Simulation summary

| formula | symmetry | case | functional | remark | result |
|---|---|---|---|---|---|
| clean monoclinic HfO2(001) surface | - | F atom (bonded to 2 Hf of the surface; one of 3 alike) of reacted NF3 (split into N (on O) and 3 × F (on Hf)), coverage 0.95 × 10¹⁴ cm⁻² | PBEsol ΔSCF on r²SCAN+rVV10 geometries | not checked against measurements; the surface is metastable, as it has a lower form; other products may be lower | F 1s binding energy minus that of F bonded to N in gaseous NF3 -4.19 eV |
| 4H-SiC | P63mc | S on C's site next to interstitial F, 4H polytype, charge -1, on the C site with 4 Si at 1.88 to 1.90 Å, atom: F with 3 Si at 1.88 to 1.93 Å, 5 C at 2.29 to 2.35 Å and 1 S at 2.32 Å, part of the defect | HSE06 ΔSCF on r²SCAN geometries | such values missed their lab check, which had only other elements | F 1s binding energy minus that of fluorine substituting for carbon in charge state +1 -2.67 eV |